Computed values

At the r2SCAN+SOC level, orthorhombic Sr2Au2Bi (space group Immm) (remark: doubtful) shows an energy per atom referenced to the Cmmm structure of 61.69 meV per atom.